{"compound": "tetragonal Cs2 Cu2 Se4 Ti1", "space_group": "#132", "system": "at 1 GPa", "method": "r2SCANh", "computed direct gap E_g,dir [eV]": 2.454}
{"compound": "monoclinic Cd2 Hg1 Mg1 Te4", "space_group": "#6", "system": "-2.25% uniaxial strain parallel to [010]", "method": "DFT (PBEsol)", "computed direct gap E_g,dir [eV]": 0.534}
{"compound": "rock-salt LiCl", "space_group": "#225", "system": "+1.6% uniaxial strain parallel to [001]", "method": "rSCAN", "computed direct gap E_g,dir [eV]": 7.230, "experimental value": "unstrained LiCl (rock salt, Fm-3m): band gap 9.4 eV (mostly low-temperature values)"}
{"compound": "rock-salt ZnO", "system": "+1% equibiaxial strain in (001)", "method": "DFT-LDA", "computed direct gap E_g,dir [eV]": 2.556, "experimental value": "unstrained ZnO (wurtzite, P63mc): band gap 3.37 eV"}
{"compound": "2H delafossite CuInO2", "method": "PBE0", "computed direct gap E_g,dir [eV]": 3.168}
{"compound": "rhombohedral Au1 F6 Li1", "space_group": "#148", "system": "+1.6% equibiaxial strain in (0001)", "method": "r2SCAN meta-GGA", "computed direct gap E_g,dir [eV]": 2.644}
{"compound": "Al2NP", "space_group": "P-6m2", "method": "PBE0", "computed direct gap E_g,dir [eV]": 2.488}
{"compound": "wurtzite AlN", "method": "GW (G₀W₀@PBE)", "computed direct gap E_g,dir [eV]": 5.850, "experimental value": "band gap 6.2 eV (wurtzite, 298 K)"}
{"compound": "AuScO2", "space_group": "P63/mmc", "system": "-1.5% biaxial strain in the (0001) plane", "method": "DFT-LDA", "computed direct gap E_g,dir [eV]": 1.811}
{"compound": "W2Mo2S5Se3", "space_group": "Cm", "method": "HSE06@PBE", "computed direct gap E_g,dir [eV]": 1.843}
{"compound": "Al3InP4", "space_group": "Amm2", "system": "+2.25% uniaxial strain along [100]", "method": "HSE06@PBE", "computed direct gap E_g,dir [eV]": 2.245}
{"compound": "K2Te3", "space_group": "Pnma", "method": "PBE0", "computed direct gap E_g,dir [eV]": 2.274}